Simulation summary

Zr4FeAg in No. 124, (110) slab, 9.2-Å-thick slab by DFT-PBEsol → surface energy per unit area 1.35 J m-2